compound	space group	case	theory	result
RbAg₃Te₂	P3̄m1, no. 164	-	r²SCAN	lowest Γ-point phonon frequency excluding acoustic modes (imaginary reported as negative) 34.05 cm^-1; average high-frequency dielectric constant 5.113; mean long-wavelength refractive index 2.261; optical birefringence (extraordinary minus ordinary) -0.143
Ag4TiTe4	I-42m	-3% biaxial strain in the (110) plane	GGA-PBEsol	lowest Γ-point phonon frequency excluding acoustic modes (imaginary reported as negative) 27.20 cm^-1
K₂InScS₄	P3̄m1, no. 164	-	r²SCAN	lowest Γ-point phonon frequency excluding acoustic modes (imaginary reported as negative) 50.51 cm^-1; average high-frequency dielectric constant 5.038; mean long-wavelength refractive index 2.245; optical birefringence (extraordinary minus ordinary) -0.328
Zr₄N	Pm3̄m, no. 221	-	PET-OMat-S (machine-learned potential)	lowest Γ-point phonon frequency excluding acoustic modes (imaginary reported as negative) 152.3 cm^-1